Relaxed structures from a DFT study of interstitial Co in MgZnO2 (Pmc21)

They can include metastable forms and reference structures, such as a clean host or a free molecule. Learned potentials proposed many of the starting structures, and made any amorphous part.

A periodic cell (CoMg40O80Zn40, atomic moments summing to 1.1 μB), relaxed in r2SCAN:
161
Lattice="13.0582 0 0 6.5291 5.614 -10.3053 6.5291 11.228 5.1527" pbc="T T T"
Mg 6.546 4.66 -7.705
Mg 9.801 4.652 -7.727
Mg 13.051 4.662 -7.714
Mg 16.334 4.677 -7.712
Zn 8.166 7.466 -7.749
Zn 11.425 7.487 -7.735
Zn 14.68 7.493 -7.718
Zn 17.966 7.498 -7.721
Mg 9.802 10.273 -7.75
Mg 13.052 10.282 -7.724
Mg 16.32 10.273 -7.725
Mg 19.593 10.276 -7.719
O 21.235 9.348 -7.184
O 19.584 12.169 -7.18
O 6.534 6.533 -7.121
O 9.799 6.524 -7.127
O 13.052 6.534 -7.122
O 16.324 6.55 -7.13
O 11.425 9.366 -7.143
O 14.684 9.377 -7.14
O 17.955 9.377 -7.143
O 22.822 12.116 -7.069
O 13.047 12.155 -7.112
O 16.307 12.152 -7.138
Zn 4.923 3.753 -5.153
Zn 14.714 3.81 -5.153
Mg 6.532 6.586 -5.155
Mg 9.794 6.571 -5.157
Mg 13.051 6.578 -5.156
Mg 16.332 6.598 -5.158
Zn 8.216 9.341 -5.214
Zn 11.434 9.359 -5.155
Zn 14.694 9.365 -5.151
Mg 16.326 12.19 -5.167
Mg 19.599 12.239 -5.226
Zn 11.413 3.747 -5.148
Zn 8.165 3.757 -5.142
Zn 17.974 9.378 -5.146
Mg 9.789 12.172 -5.115
Mg 13.066 12.189 -5.142
Zn 14.691 14.969 -5.146
Zn 17.955 14.969 -5.144
Zn 21.211 14.973 -5.098
Zn 24.501 14.972 -5.08
O 19.652 10.355 -4.709
O 13.051 4.705 -4.559
O 16.356 4.725 -4.575
O 8.166 7.483 -4.567
O 11.421 7.477 -4.566
O 14.685 7.478 -4.578
O 17.964 7.492 -4.577
O 13.06 10.316 -4.557
O 16.325 10.322 -4.569
O 14.701 13.086 -4.55
O 17.962 13.081 -4.564
O 6.54 4.72 -4.544
O 9.798 4.707 -4.542
O 9.808 10.3 -4.533
O 11.428 13.076 -4.54
O 21.221 13.086 -4.536
O 13.078 15.921 -4.513
O 16.328 15.916 -4.544
O 19.576 15.925 -4.526
O 22.852 15.934 -4.532
Mg 19.747 10.372 -2.784
Zn 4.909 1.865 -2.568
Zn 8.162 1.873 -2.56
Zn 11.427 1.869 -2.561
Zn 14.697 1.868 -2.565
Mg 16.329 4.631 -2.614
Mg 6.527 4.673 -2.572
Mg 9.788 4.661 -2.572
Mg 13.053 4.654 -2.587
Zn 8.147 7.492 -2.579
Zn 11.415 7.474 -2.579
Zn 14.675 7.472 -2.59
Zn 17.948 7.491 -2.583
Mg 9.842 10.273 -2.572
Mg 13.072 10.278 -2.593
Mg 16.352 10.267 -2.598
Zn 11.447 13.096 -2.553
Zn 14.712 13.088 -2.56
Zn 17.962 13.081 -2.573
Zn 21.257 13.123 -2.558
O 18.114 9.449 -2.275
O 4.902 3.752 -1.994
O 8.154 3.763 -1.987
O 11.422 3.758 -1.993
O 14.688 3.759 -2.002
O 6.516 6.548 -1.957
O 9.776 6.535 -1.972
O 13.048 6.522 -1.974
O 16.317 6.508 -2.033
O 8.193 9.385 -2.011
O 11.457 9.355 -1.993
O 14.704 9.363 -2.027
O 9.811 12.141 -1.959
O 13.077 12.138 -1.959
O 19.617 12.161 -1.978
O 11.435 14.983 -1.989
O 14.704 14.972 -1.978
O 17.956 14.965 -1.983
O 21.226 15.003 -1.988
O 16.341 12.122 -1.94
Zn 18.557 9.675 -0.416
Mg 16.195 6.413 -0.08
Zn 14.584 9.31 -0.053
Mg 3.271 0.943 -0.002
Mg 6.53 0.946 0.006
Mg 13.051 0.933 0.001
Zn 4.902 3.734 -0.002
Zn 8.157 3.74 0.001
Zn 11.412 3.736 -0.002
Zn 14.65 3.695 -0.013
Mg 6.494 6.546 0.016
Mg 12.99 6.525 0.001
Mg 9.754 6.554 -0.001
Zn 8.315 9.349 -0.023
Zn 11.446 9.34 -0.005
Mg 9.824 12.199 0.018
Mg 13.079 12.18 0.016
Mg 16.318 12.183 0.037
Mg 19.671 12.332 -0.012
Mg 9.792 0.974 0.05
O 1.629 1.822 0.574
O 4.899 1.85 0.584
O 8.149 1.863 0.601
O 11.436 1.859 0.598
O 3.228 4.598 0.59
O 6.531 4.678 0.609
O 9.784 4.691 0.607
O 13.041 4.666 0.606
O 14.619 7.407 0.578
O 8.126 7.487 0.58
O 11.38 7.463 0.574
O 9.872 10.331 0.618
O 13.034 10.307 0.612
O 19.908 10.506 0.614
O 11.457 13.105 0.593
O 14.694 13.114 0.603
O 17.97 13.085 0.594
O 21.296 13.178 0.6
O 17.836 7.179 0.669
Co 16.911 8.763 0.679
O 16.072 10.394 0.771
Zn 8.142 7.491 2.581
Zn 11.409 7.49 2.563
Zn 14.722 7.497 2.564
Mg 6.54 10.285 2.556
Mg 9.803 10.274 2.586
Mg 13.065 10.259 2.583
Zn 4.86 7.498 2.675
Mg 16.301 10.297 2.744
O 14.664 9.349 3.236
O 8.167 9.369 3.169
O 11.427 9.363 3.174
O 9.802 12.146 3.179
O 13.066 12.134 3.185
O 16.324 12.187 3.238
O 19.59 12.154 3.184
O 17.991 9.402 3.254

A periodic cell (CoMg40O80Zn40, charge +2, atomic moments summing to 2.9 μB), relaxed in r2SCAN:
161
Lattice="13.0582 0 0 6.5291 5.614 -10.3053 6.5291 11.228 5.1527" pbc="T T T"
Mg 6.544 4.663 -7.751
Mg 16.323 4.652 -7.795
Mg 9.793 4.676 -7.725
Mg 13.042 4.661 -7.75
Zn 8.171 7.503 -7.733
Zn 11.416 7.5 -7.729
Zn 14.673 7.474 -7.718
Zn 17.969 7.477 -7.723
Mg 13.083 10.22 -7.726
Mg 19.559 10.22 -7.728
Mg 9.793 10.28 -7.742
Mg 16.321 10.264 -7.726
O 16.322 6.512 -7.19
O 22.853 12.245 -7.196
O 6.545 6.531 -7.146
O 9.792 6.548 -7.122
O 13.04 6.527 -7.142
O 14.706 9.345 -7.134
O 17.935 9.346 -7.135
O 11.421 9.394 -7.134
O 21.222 9.396 -7.135
O 16.321 12.133 -7.111
O 13.197 12.066 -7.045
O 19.442 12.065 -7.045
Zn 4.906 3.756 -5.202
Zn 8.169 3.757 -5.152
Zn 14.688 3.755 -5.203
Mg 6.539 6.568 -5.178
Mg 13.048 6.567 -5.176
Mg 16.323 6.554 -5.212
Zn 14.696 9.349 -5.156
Zn 17.944 9.349 -5.157
Mg 22.855 12.183 -5.16
Zn 11.423 3.756 -5.149
Mg 9.793 6.574 -5.149
Zn 11.424 9.349 -5.145
Zn 8.157 9.35 -5.146
Mg 13.119 12.149 -5.068
Mg 19.522 12.146 -5.066
Mg 16.322 12.184 -5.146
Zn 14.702 14.975 -5.137
Zn 17.943 14.974 -5.142
Zn 21.208 14.975 -5.139
Zn 24.495 14.973 -5.137
O 22.852 15.972 -4.667
O 6.525 4.701 -4.563
O 13.067 4.699 -4.563
O 16.325 4.688 -4.605
O 8.157 7.474 -4.559
O 11.429 7.473 -4.558
O 14.697 7.46 -4.605
O 17.948 7.46 -4.606
O 9.791 10.324 -4.575
O 16.321 10.312 -4.557
O 11.445 13.082 -4.63
O 21.2 13.081 -4.641
O 13.046 15.931 -4.587
O 16.324 15.939 -4.551
O 19.598 15.929 -4.585
O 9.795 4.7 -4.541
O 13.064 10.279 -4.531
O 19.577 10.278 -4.529
O 14.717 13.103 -4.528
O 17.926 13.104 -4.527
Zn 4.901 1.88 -2.591
Zn 14.696 1.879 -2.592
Zn 8.116 1.971 -2.565
Zn 11.475 1.969 -2.567
Mg 16.324 4.631 -2.64
Mg 6.508 4.701 -2.588
Mg 9.793 4.695 -2.567
Mg 13.08 4.702 -2.588
Zn 8.151 7.491 -2.574
Zn 11.429 7.491 -2.572
Zn 14.697 7.479 -2.639
Zn 17.946 7.478 -2.641
Mg 9.791 10.269 -2.598
Mg 13.049 10.26 -2.577
Mg 16.321 10.276 -2.607
Mg 19.593 10.259 -2.575
Zn 11.436 13.088 -2.599
Zn 21.21 13.087 -2.605
Zn 14.717 13.099 -2.542
Zn 17.926 13.1 -2.539
O 11.428 14.977 -2.056
O 21.218 14.975 -2.058
O 4.896 3.762 -1.999
O 8.14 3.831 -1.974
O 11.448 3.831 -1.978
O 14.693 3.762 -2.001
O 16.322 6.514 -2.035
O 6.495 6.57 -1.952
O 9.79 6.566 -1.966
O 13.088 6.572 -1.951
O 8.164 9.375 -1.981
O 11.419 9.376 -1.982
O 14.702 9.361 -2
O 17.939 9.36 -1.998
O 13.063 12.138 -1.991
O 19.582 12.138 -1.993
O 9.793 12.15 -2.015
O 14.695 14.982 -1.99
O 17.948 14.982 -1.988
O 9.795 1.146 -1.89
O 16.322 12.105 -1.906
Mg 16.324 6.45 -0.111
Zn 14.591 9.426 -0.079
Zn 18.049 9.422 -0.077
Mg 3.266 0.97 -0.005
Mg 6.524 0.977 -0.003
Mg 13.065 0.979 -0.004
Zn 4.907 3.737 -0.011
Zn 14.681 3.738 -0.015
Zn 8.147 3.799 0.012
Zn 11.441 3.802 0.007
Mg 6.506 6.597 0.009
Mg 9.794 6.591 0.001
Mg 13.083 6.6 0.011
Zn 8.186 9.373 -0.003
Zn 11.394 9.375 -0.004
Mg 9.795 12.2 -0.028
Mg 13.048 12.214 -0.012
Mg 19.6 12.213 -0.013
Mg 9.794 1.087 0.082
Mg 16.323 12.174 0.057
O 1.637 1.871 0.586
O 4.895 1.87 0.588
O 8.123 1.917 0.603
O 11.465 1.92 0.599
O 3.265 4.67 0.605
O 6.499 4.741 0.62
O 9.794 4.725 0.611
O 13.089 4.742 0.618
O 8.141 7.494 0.598
O 11.446 7.495 0.597
O 9.79 10.335 0.616
O 13.04 10.335 0.603
O 19.6 10.334 0.605
O 11.421 13.108 0.569
O 14.69 13.086 0.601
O 17.958 13.085 0.6
O 21.228 13.107 0.568
O 14.789 7.518 0.665
O 17.86 7.515 0.668
O 16.321 10.239 0.759
Co 16.315 8.414 1.691
Zn 8.22 7.502 2.575
Zn 11.362 7.503 2.574
Mg 9.792 10.291 2.59
Mg 13.062 10.286 2.572
Mg 19.581 10.287 2.575
Zn 5.134 7.376 2.781
Zn 14.457 7.368 2.807
Mg 16.321 10.553 2.831
O 14.772 9.33 3.077
O 17.869 9.332 3.078
O 8.145 9.371 3.168
O 11.439 9.371 3.166
O 13.074 12.149 3.174
O 9.797 12.161 3.174
O 19.577 12.151 3.173

A periodic cell (CoMg16O32Zn16, charge +3), relaxed in r2SCAN:
65
Lattice="-6.5291 5.614 5.1527 -6.5291 5.614 -5.1527 -6.5291 -5.614 5.1527" pbc="T T T"
Mg -9.752 4.673 -2.48
Mg -6.55 4.684 -2.523
O -8.146 3.749 -1.921
O -4.952 3.758 -1.917
O -9.793 6.53 -1.907
Zn -11.45 3.78 -0.055
Mg -6.549 0.879 -0.017
Mg -9.864 0.982 -0.049
Mg -3.233 0.983 -0.048
Mg -9.792 6.563 0.044
Zn -11.534 9.324 0.045
Zn -8.219 3.609 0.05
Zn -4.887 3.603 0.054
O -8.199 1.726 0.599
O -4.9 1.722 0.601
O -11.477 1.903 0.551
O -13.082 4.698 0.551
O -9.814 4.666 0.635
O -11.431 7.461 0.612
O -6.552 4.425 0.721
O -13.082 10.374 0.661
Zn -14.795 1.793 2.484
Zn -11.36 1.804 2.481
Mg -13.079 4.731 2.486
Mg -6.546 -1.005 2.555
Zn -8.187 1.816 2.583
Zn -4.911 1.807 2.584
Mg -16.317 4.594 2.603
Mg -9.841 4.604 2.605
Zn -14.686 7.497 2.585
Zn -11.466 7.508 2.593
Mg -9.876 -0.936 2.67
Mg -6.549 4.505 2.672
O -8.206 -1.881 3.083
O -4.89 -1.891 3.084
O -6.551 0.857 3.136
O -16.349 6.497 3.12
O -9.802 6.507 3.121
O -9.833 0.922 3.242
O -8.237 3.688 3.222
O -4.864 3.681 3.223
O -13.075 6.524 3.182
O -14.523 3.632 3.341
O -11.632 3.638 3.343
O -13.074 1.107 3.391
Co -13.078 2.788 4.423
Mg -6.549 -4.65 5.082
Zn -8.184 -1.834 5.097
Mg -6.547 0.963 5.117
Mg -9.837 0.949 5.193
Zn -8.103 3.713 5.195
Mg -13.078 0.609 5.405
Zn -15.018 3.873 5.375
Zn -11.142 3.874 5.375
O -14.523 1.95 5.6
O -11.632 1.949 5.603
O -13.08 4.443 5.615
O -8.149 -3.711 5.707
O -9.82 -0.948 5.785
O -8.196 1.846 5.757
O -16.531 4.791 5.852
O -9.63 4.793 5.855
Zn -14.701 1.849 7.75
Zn -11.446 1.84 7.751
O -13.075 0.848 8.223

A periodic cell (CoMg40O80Zn40, charge +1, atomic moments summing to 2 μB), relaxed in r2SCAN with forces of up to 0.11 eV/Å left:
161
Lattice="13.0582 0 0 6.5291 5.614 -10.3053 6.5291 11.228 5.1527" pbc="T T T"
Mg 9.793 4.843 -7.857
Mg 16.322 10.265 -7.75
Mg 6.529 4.682 -7.709
Mg 13.057 4.681 -7.711
Mg 16.322 4.664 -7.73
Zn 8.139 7.525 -7.73
Zn 11.448 7.523 -7.73
Zn 14.696 7.489 -7.735
Zn 17.948 7.489 -7.733
Mg 9.793 10.279 -7.719
Mg 13.067 10.269 -7.741
Mg 19.576 10.269 -7.741
O 6.527 6.546 -7.118
O 13.061 6.545 -7.119
O 16.322 6.532 -7.126
O 9.793 6.616 -7.12
O 11.434 9.39 -7.134
O 14.696 9.367 -7.141
O 17.947 9.367 -7.14
O 21.209 9.392 -7.133
O 13.061 12.136 -7.143
O 16.319 12.136 -7.146
O 19.576 12.137 -7.142
O 22.849 12.149 -7.112
Zn 14.711 3.748 -5.152
Mg 16.321 6.583 -5.153
Zn 14.691 9.364 -5.15
Mg 13.038 12.166 -5.188
Mg 16.321 12.171 -5.19
Mg 19.605 12.167 -5.188
Zn 14.683 14.991 -5.178
Zn 17.957 14.991 -5.178
Zn 4.877 3.746 -5.15
Mg 6.52 6.597 -5.146
Mg 9.793 6.602 -5.149
Mg 13.064 6.597 -5.146
Zn 8.156 9.365 -5.145
Zn 11.421 9.364 -5.145
Zn 17.945 9.365 -5.15
Mg 22.85 12.18 -5.144
Zn 21.207 14.961 -5.124
Zn 24.498 14.961 -5.122
Zn 8.11 3.793 -5
Zn 11.483 3.786 -5.004
O 8.155 7.484 -4.557
O 11.429 7.485 -4.556
O 14.696 7.488 -4.559
O 17.946 7.489 -4.559
O 14.685 13.088 -4.608
O 17.958 13.088 -4.606
O 22.852 15.914 -4.553
O 16.321 15.966 -4.629
O 6.493 4.723 -4.525
O 9.797 4.726 -4.526
O 13.095 4.723 -4.525
O 16.323 4.71 -4.548
O 9.79 10.311 -4.539
O 13.061 10.315 -4.542
O 16.319 10.328 -4.526
O 19.577 10.316 -4.541
O 11.431 13.077 -4.55
O 21.212 13.078 -4.55
O 13.072 15.922 -4.523
O 19.573 15.921 -4.525
Zn 14.559 13.032 -2.691
Zn 18.086 13.029 -2.689
Zn 4.91 1.878 -2.585
Zn 14.687 1.878 -2.584
Mg 16.323 4.662 -2.574
Zn 8.157 7.487 -2.568
Zn 11.42 7.488 -2.568
Zn 14.686 7.481 -2.571
Zn 17.947 7.481 -2.571
Mg 16.32 10.242 -2.558
Mg 19.591 10.249 -2.573
Mg 9.792 10.27 -2.566
Mg 13.051 10.25 -2.573
Zn 11.396 13.1 -2.568
Zn 21.245 13.1 -2.567
Zn 8.152 1.859 -2.543
Zn 11.443 1.86 -2.541
Mg 6.512 4.673 -2.546
Mg 9.795 4.674 -2.543
Mg 13.076 4.672 -2.546
O 8.157 3.75 -2.006
O 11.433 3.749 -2.004
O 4.891 3.751 -1.984
O 14.698 3.751 -1.983
O 6.524 6.54 -1.966
O 9.79 6.538 -1.966
O 13.054 6.539 -1.965
O 16.317 6.53 -1.969
O 8.163 9.367 -1.983
O 11.422 9.368 -1.983
O 14.685 9.362 -1.974
O 17.956 9.362 -1.976
O 9.792 12.142 -1.956
O 13.033 12.133 -1.963
O 19.61 12.131 -1.962
O 11.434 14.985 -1.987
O 14.733 15.049 -1.97
O 17.912 15.046 -1.971
O 21.21 14.985 -1.989
O 16.321 12.071 -1.838
Co 16.322 13.973 -1.372
Mg 3.266 1.007 -0.059
Mg 9.796 0.945 -0.006
Mg 6.526 0.95 0.004
Mg 13.065 0.951 0.005
Zn 8.166 3.739 -0.003
Zn 11.43 3.739 -0.002
Zn 4.9 3.751 0.004
Zn 14.698 3.751 0.005
Mg 6.536 6.564 0.004
Mg 9.794 6.577 0.003
Mg 13.051 6.562 0.005
Mg 16.322 6.558 0.005
Zn 14.673 9.315 0.013
Zn 17.973 9.315 0.01
Zn 8.169 9.355 0.005
Zn 11.425 9.355 0.006
Mg 9.796 12.18 0.017
Mg 13.057 12.171 0.01
Mg 19.593 12.169 0.011
Mg 16.324 12.022 0.209
O 1.634 1.864 0.587
O 4.899 1.863 0.587
O 8.165 1.853 0.576
O 11.426 1.853 0.577
O 3.269 4.689 0.614
O 6.54 4.688 0.592
O 9.797 4.693 0.581
O 13.055 4.686 0.593
O 14.686 7.444 0.596
O 17.959 7.444 0.596
O 8.162 7.475 0.585
O 11.426 7.475 0.585
O 9.796 10.309 0.605
O 13.065 10.304 0.606
O 19.584 10.302 0.605
O 11.435 13.094 0.579
O 14.7 13.08 0.593
O 17.95 13.076 0.594
O 21.214 13.095 0.579
O 16.324 10.177 0.692
Zn 4.894 7.469 2.578
Zn 8.157 7.48 2.566
Zn 11.42 7.48 2.566
Zn 14.685 7.468 2.578
Mg 6.527 10.261 2.575
Mg 9.794 10.274 2.573
Mg 13.061 10.26 2.576
Mg 16.323 10.203 2.654
O 9.798 12.158 3.138
O 14.668 9.341 3.2
O 17.978 9.341 3.201
O 8.163 9.362 3.153
O 11.424 9.362 3.154
O 13.056 12.134 3.183
O 16.325 12.118 3.154
O 19.597 12.134 3.183

A periodic cell (CoMg16O32Zn16, charge +1, atomic moments summing to 2 μB), relaxed in r2SCAN with forces of up to 0.20 eV/Å left:
65
Lattice="-6.5291 5.614 5.1527 -6.5291 5.614 -5.1527 -6.5291 -5.614 5.1527" pbc="T T T"
Mg -6.536 4.57 -2.532
O -9.84 6.467 -2.069
O -8.194 3.714 -1.966
O -4.866 3.715 -1.977
Mg -6.549 0.978 -0.056
Mg -9.891 6.484 -0.139
Mg -9.795 0.922 0.024
Mg -3.285 0.91 0.021
Zn -11.466 3.709 0.025
Zn -8.185 3.721 0.018
Zn -4.913 3.732 0.008
Zn -11.411 9.317 0.003
Mg -13.042 0.826 0.228
O -11.415 1.837 0.615
O -8.168 1.843 0.594
O -4.915 1.847 0.557
O -13.067 4.686 0.626
O -9.827 4.668 0.587
O -6.548 4.685 0.618
O -11.422 7.434 0.584
O -13.064 10.174 0.665
Zn -8.578 7.269 2.239
Mg -3.282 -1.018 2.549
Mg -6.488 -0.755 2.465
Zn -4.89 1.895 2.529
Mg -9.789 -0.951 2.59
Zn -14.722 1.827 2.599
Zn -11.425 1.829 2.595
Zn -8.174 1.875 2.574
Mg -16.318 4.634 2.581
Mg -13.071 4.635 2.592
Mg -9.85 4.567 2.559
Mg -6.514 4.59 2.592
Zn -14.686 7.47 2.554
Zn -11.507 7.471 2.555
O -4.984 -1.879 3.129
O -13.07 0.856 3.121
O -14.699 3.711 3.142
O -8.07 -1.696 3.196
O -9.787 0.906 3.166
O -6.515 1.012 3.198
O -11.466 3.695 3.162
O -4.87 3.73 3.174
O -8.183 3.756 3.152
O -9.928 6.431 3.197
O -16.269 6.492 3.205
O -13.09 6.511 3.151
Co -6.861 -3.122 3.387
Mg -13.068 0.911 5.092
Mg -9.789 0.923 5.115
Zn -11.45 3.722 5.132
Zn -8.182 3.707 5.137
Zn -14.698 3.754 5.118
Mg -6.55 0.942 5.162
Zn -8.192 -1.877 5.267
O -14.767 1.802 5.551
O -11.439 1.817 5.691
O -8.189 1.832 5.735
O -9.819 4.641 5.745
O -13.071 4.715 5.684
O -8.18 -3.795 5.757
O -9.82 -0.928 5.764
O -16.315 4.656 5.778
Zn -11.23 1.813 7.616
O -12.865 0.76 8.509

A periodic cell (CoMg16O32Zn16, atomic moments summing to 1.1 μB), relaxed in r2SCAN with forces of up to 0.20 eV/Å left:
65
Lattice="-6.5291 5.614 5.1527 -6.5291 5.614 -5.1527 -6.5291 -5.614 5.1527" pbc="T T T"
Mg -6.614 4.759 -2.65
O -9.785 6.491 -2.25
O -8.16 3.729 -2.037
Zn -5.473 2.158 -1.806
O -5.048 4.011 -1.798
Mg -9.646 6.445 -0.331
Zn -11.41 9.379 -0.063
Mg -9.838 0.971 0.001
Zn -11.441 3.744 0.005
Zn -8.131 3.698 -0.036
Mg -3.264 0.912 0.054
Mg -6.66 0.844 0.228
Zn -4.897 3.862 0.19
O -11.31 7.442 0.189
O -4.968 1.86 0.46
O -9.763 4.661 0.505
O -13.059 10.307 0.54
O -11.468 1.863 0.58
O -8.239 1.87 0.64
O -13.064 4.716 0.594
O -6.591 4.713 0.648
Co -10.563 7.035 1.813
Mg -3.293 -1.041 2.507
Zn -14.673 1.942 2.502
Zn -4.919 1.877 2.54
Mg -9.809 4.572 2.509
Zn -14.807 7.455 2.534
Mg -9.865 -1.041 2.557
Mg -6.545 -1.017 2.61
Zn -11.44 1.838 2.562
Zn -8.223 1.834 2.608
Mg -16.314 4.682 2.611
Mg -13.053 4.703 2.576
Mg -6.585 4.667 2.6
O -6.541 0.89 3.077
O -11.452 3.72 3.132
O -4.915 3.761 3.071
O -8.193 -1.857 3.174
O -4.905 -1.892 3.168
O -9.827 0.86 3.167
O -13.109 0.965 3.151
O -8.182 3.705 3.158
O -14.691 3.77 3.158
O -16.401 6.541 3.19
O -9.655 6.389 3.264
O -13.362 6.458 3.421
Mg -6.551 -4.644 5.101
Zn -8.161 -1.864 5.147
Mg -13.026 0.931 5.111
Mg -9.769 0.934 5.124
Mg -6.492 0.936 5.071
Zn -14.727 3.706 5.141
Zn -11.454 3.705 5.106
Zn -8.178 3.727 5.127
O -14.675 1.806 5.637
O -8.167 -3.744 5.698
O -11.402 1.825 5.71
O -8.119 1.834 5.712
O -9.82 4.627 5.72
O -16.333 4.712 5.728
O -9.752 -0.898 5.808
O -13.076 4.581 5.809
Zn -14.684 1.899 7.662
Zn -11.469 1.857 7.692
O -13.087 0.93 8.297

A periodic cell (CoMg16O32Zn16, charge +2, atomic moments summing to 3 μB), relaxed in r2SCAN with forces of up to 0.12 eV/Å left:
65
Lattice="-6.5291 5.614 5.1527 -6.5291 5.614 -5.1527 -6.5291 -5.614 5.1527" pbc="T T T"
O -4.894 3.823 -2.058
O -9.779 6.481 -1.989
O -8.345 3.616 -1.892
Mg -6.707 4.512 -1.827
Zn -11.464 9.223 -0.173
Mg -9.778 0.914 -0.071
Mg -6.554 0.937 -0.008
Mg -3.276 0.945 -0.002
Zn -11.467 3.713 0.011
Zn -4.818 3.671 0.017
Mg -9.818 6.516 -0.021
Zn -8.367 3.624 0.105
O -6.579 4.64 0.337
O -11.442 7.437 0.549
O -11.473 1.726 0.625
O -8.195 1.781 0.629
O -4.918 1.829 0.571
O -13.055 4.667 0.649
O -13.001 10.324 0.567
O -9.874 4.672 0.671
Co -11.621 -0.12 1.701
Mg -6.552 4.586 2.408
Zn -14.737 7.429 2.517
Zn -11.451 7.486 2.524
Mg -6.495 -0.996 2.57
Mg -3.302 -0.998 2.551
Zn -14.676 1.815 2.56
Zn -8.177 1.822 2.606
Zn -4.902 1.78 2.561
Mg -13.102 4.7 2.612
Mg -9.798 4.715 2.634
Mg -9.612 -1.086 2.703
Zn -11.385 2.1 2.673
O -4.918 3.702 3.033
O -9.888 0.845 3.112
O -12.963 0.851 3.134
O -8.167 3.73 3.132
O -16.34 6.445 3.138
O -8.037 -1.975 3.207
O -4.902 -1.929 3.188
O -6.548 0.868 3.177
O -14.709 3.708 3.168
O -11.449 3.873 3.229
O -13.08 6.58 3.173
O -9.814 6.59 3.181
Mg -6.624 -4.659 4.977
Mg -9.804 0.946 5.116
Mg -6.545 0.906 5.146
Zn -14.735 3.728 5.145
Zn -8.147 3.734 5.148
Zn -8.105 -1.914 5.189
Mg -13.056 1.012 5.165
Zn -11.444 3.774 5.213
O -8.17 -3.786 5.74
O -9.769 -0.939 5.674
O -14.726 1.845 5.691
O -8.171 1.847 5.69
O -11.414 1.868 5.703
O -9.779 4.684 5.737
O -16.456 4.682 5.848
O -13.115 4.678 5.755
Mg -9.793 -1.015 7.653
Zn -14.694 1.808 7.668
Zn -11.405 1.829 7.694
O -13.056 0.833 8.182

A periodic cell (CoMg16O32Zn16, charge +3), relaxed in HSE06 with forces of up to 0.15 eV/Å left:
65
Lattice="-6.5291 5.614 5.1527 -6.5291 5.614 -5.1527 -6.5291 -5.614 5.1527" pbc="T T T"
Mg -6.53 4.69 -2.577
O -8.165 3.776 -2.009
O -4.875 3.773 -2.042
O -9.764 6.555 -1.917
Zn -8.165 3.719 -0.051
Mg -3.206 0.974 0.019
Zn -11.501 3.815 -0.047
Zn -4.83 3.814 -0.045
Mg -9.828 6.462 0.042
Zn -11.426 9.391 -0.018
Mg -10.047 1.131 0.199
Mg -6.285 1.131 0.189
O -8.166 1.647 0.45
O -9.805 4.585 0.599
O -6.525 4.585 0.598
O -13.086 4.79 0.568
O -11.421 7.5 0.606
O -13.036 10.334 0.605
O -11.62 1.991 0.657
O -4.713 1.989 0.654
Mg -9.76 -0.926 2.537
Mg -6.568 -0.928 2.536
Mg -13.016 4.674 2.507
Zn -14.694 7.582 2.482
Mg -3.271 -0.925 2.574
Zn -14.694 1.842 2.594
Zn -11.514 1.922 2.636
Zn -8.163 1.866 2.566
Zn -4.818 1.919 2.634
Mg -9.797 4.625 2.577
Mg -6.533 4.625 2.577
Zn -11.325 7.542 2.553
O -8.165 -1.886 3.112
O -4.924 -1.845 3.11
O -9.828 0.956 3.069
O -6.503 0.953 3.072
O -8.165 3.721 3.141
O -13.095 0.943 3.239
O -11.45 3.787 3.192
O -4.881 3.785 3.189
O -9.83 6.503 3.203
O -14.697 4 3.352
O -16.111 6.44 3.398
O -13.292 6.436 3.399
Co -14.697 5.628 4.448
Zn -8.164 -1.81 5.117
Mg -9.794 1.022 5.07
Mg -6.535 1.021 5.072
Zn -11.432 3.773 5.138
Zn -8.164 3.794 5.136
Mg -6.595 -4.64 5.171
Mg -13.029 0.85 5.198
Zn -14.695 3.392 5.303
O -16.131 4.803 5.629
O -13.263 4.803 5.627
O -9.773 -0.824 5.718
O -8.165 1.903 5.7
O -8.165 -3.665 5.796
O -14.694 1.641 5.845
O -11.435 1.885 5.763
O -9.823 4.719 5.756
Mg -9.846 -0.94 7.657
Zn -11.509 1.916 7.717
Zn -14.689 1.806 7.826
O -13.023 0.888 8.355

A periodic cell (CoMg16O32Zn16, charge +2, net moment 3 μB), relaxed in HSE06 with forces of up to 0.13 eV/Å left:
65
Lattice="-6.5291 5.614 5.1527 -6.5291 5.614 -5.1527 -6.5291 -5.614 5.1527" pbc="T T T"
Mg -6.569 4.635 -2.665
O -8.187 3.723 -2.063
O -4.921 3.845 -2.019
O -9.794 6.484 -1.98
Mg -9.793 0.839 -0.152
Zn -11.519 3.803 -0.135
Zn -8.069 3.801 -0.132
Mg -6.553 0.995 -0.034
Mg -3.265 1.079 0.048
Zn -4.899 3.774 -0.037
Mg -9.795 6.538 -0.001
Mg -13.016 6.56 0.041
Zn -11.419 9.335 -0.03
O -13.064 10.334 0.516
O -11.325 1.899 0.627
O -8.259 1.898 0.626
O -4.943 1.904 0.596
O -13.054 4.695 0.601
O -6.535 4.694 0.606
O -11.401 7.469 0.598
O -9.795 4.61 0.699
Co -9.806 2.805 1.662
Mg -6.492 -0.978 2.49
Mg -3.265 -0.961 2.47
Mg -9.794 -0.919 2.534
Zn -14.693 7.457 2.489
Zn -14.748 1.89 2.57
Zn -4.84 1.889 2.57
Mg -13.049 4.66 2.563
Mg -6.542 4.658 2.568
Zn -11.452 7.581 2.571
Zn -7.917 1.761 2.719
Zn -11.664 1.765 2.756
Mg -9.797 4.943 2.775
O -8.256 3.714 3.046
O -4.873 -1.891 3.087
O -8.139 -1.77 3.134
O -9.793 1.044 3.055
O -11.339 3.718 3.053
O -14.684 3.758 3.14
O -4.904 3.758 3.14
O -16.324 6.509 3.068
O -13.057 6.55 3.147
O -13.196 0.838 3.22
O -6.392 0.839 3.22
O -9.794 6.749 3.245
Mg -6.504 -4.616 5.122
Zn -8.162 -1.839 5.115
Mg -9.79 0.985 5.09
Zn -14.699 3.721 5.123
Zn -11.428 3.767 5.112
Zn -8.162 3.763 5.105
Mg -13.105 0.942 5.195
O -11.443 1.877 5.635
O -8.146 1.881 5.645
O -9.793 4.755 5.627
O -8.116 -3.709 5.748
O -9.795 -0.882 5.676
O -16.324 4.672 5.721
O -13.056 4.72 5.673
O -14.718 1.854 5.751
Mg -9.794 -0.984 7.645
Zn -11.425 1.842 7.638
Zn -14.665 1.967 7.724
O -13.059 0.936 8.3
